Calculated properties

We ran rev-vdW-DF2 on Ru(cod)(CO)3 adsorbed on Ru(0001) precovered with 7.5 NH per nm² (1.59 nm² cell, cod: 1,5-cyclooctadiene) (remark: it may split as it lands; the layer has a lower arrangement that the search missed) and found that its shortest bond between an Ru atom of the adsorbate and an Ru atom of the surface is 2.75 angstrom, its closest C(ads)–Ru(surf) contact is 2.04 angstrom, its closest O(ads)–Ru(surf) contact is 2.21 angstrom, its d_max(Ru-C) within the adsorbate is 2.52 angstrom, its d_max(C-C) within the adsorbate is 1.54 angstrom and its d_max(C-O) within the adsorbate is 1.25 angstrom.